compound, symmetry, theory, result
LaCr(AsO4)2, "P-3m1, trigonal", r2SCAN+U, enthalpy of formation -2.2 eV per atom
Ca8As5I, "I-4, tetragonal", r2SCAN+rVV10, C16 5.2 GPa
RbEuZrF7, "Cmcm, orthorhombic", r2SCAN meta-GGA, average electron effective mass 15.00 m0
antifluorite K2O, -, HSE06 hybrid DFT, theoretical smallest direct gap 3.67 eV; theoretical Eg (with SOC) 3.15 eV
Sc5RuAl2, "Pbam, orthorhombic", r2SCAN meta-GGA, "ħω_p (intraband, unscreened) 2.32 eV; minimum unscreened plasma energy over polarizations 2.00 eV; ħω of the lowest plasmon 13.71 eV; −ε′/ε″ (633 nm) 0.06; solar absorptance αs (opaque) 44 %; daylight transmittance of a 10 nm film 26 %"
C10H8CaCuO11, "C2/c, monoclinic", r2SCAN+rVV10, hull distance 133 meV per atom; E_coh 5.26 eV per atom; density 2.08 g/cm^3
Li6NBr3, P21/c, r2SCAN shifted to the HSE06 gap, long-wavelength limit of the optical refractive index n∞ 1.84; ε∞ 3.38; n(589 nm) 1.90; long-wavelength birefringence 0.013; birefringence value (Δn) at λ = 589 nm 0.016; reciprocal dispersive power 20
Tl2Ti(IO3)6, "R-3, rhombohedral", r2SCAN meta-GGA, zz component of the I electric-field-gradient tensor in its principal axis system -56.4 ×10²¹ V/m²; electric field gradient asymmetry η at the iodine nucleus 0.38; I NQCC (absolute value) 939 MHz; highest I NQR frequency 274 MHz